Simulation summary

LuYCo₆B₄ (space group P6/mmm) by DFT (r2SCAN) → modulus of rigidity 141 GPa, modulus of elasticity in tension 348 GPa
monoclinic Ag₃VO₄ by r2SCAN+rVV10 → modulus of rigidity 15 GPa, modulus of elasticity in tension 41 GPa
ordered Ti₂Ta₀.₅Nb₂.₅ (space group P4/mmm) by DFT-PBE → modulus of rigidity 18 GPa, modulus of elasticity in tension 51 GPa
Sc2AsS (space group P4/mmm) by DFT (r2SCAN) → modulus of rigidity 67.4 GPa, modulus of elasticity in tension 165 GPa
Pr₂Fe₃Co₆Si₉ (space group Cmmm) by DFT (r2SCAN) → modulus of rigidity 104 GPa, modulus of elasticity in tension 259 GPa
ordered Mg₀.₄Zn₁.₆IrPt (space group P4/mmm) by DFT (r2SCAN) → modulus of rigidity 75 GPa, modulus of elasticity in tension 200 GPa
NdRe2Si2B (space group P4/mmm) by DFT (r2SCAN) → modulus of rigidity 107.9 GPa, modulus of elasticity in tension 271 GPa
CrN (space group P6̄m2) by DFT-PBE → modulus of rigidity 230 GPa, modulus of elasticity in tension 569 GPa [lab value: CrN (B1-NaCl, Fm-3m): Young's modulus = 400 GPa]
Pt₅ZnP (space group P4/mmm) by DFT (r2SCAN) → modulus of rigidity 80 GPa, modulus of elasticity in tension 215 GPa
NaGdPt₆B₂ (space group P6/mmm) by DFT (r2SCAN) → modulus of rigidity 58 GPa, modulus of elasticity in tension 157 GPa
GdMg₃ (space group Pm3̄m) by DFT (r2SCAN) → modulus of rigidity 25 GPa, modulus of elasticity in tension 62 GPa
FeNiAl₂ (space group P4/mmm) by DFT (r2SCAN) → modulus of rigidity 100 GPa, modulus of elasticity in tension 240 GPa
Ca₂Co₄GaP₃ (space group Amm2) by DFT (r2SCAN) → modulus of rigidity 72 GPa, modulus of elasticity in tension 169 GPa
Heusler Ni₂TaAl by DFT (r2SCAN) → modulus of rigidity 67 GPa, modulus of elasticity in tension 181 GPa
LiGd₂ZnAl₂ (space group C2/m) by DFT (r2SCAN) → modulus of rigidity 41.8 GPa, modulus of elasticity in tension 102 GPa
ScAgSi (space group P6̄2m) by DFT (r2SCAN) → modulus of rigidity 68 GPa, modulus of elasticity in tension 168 GPa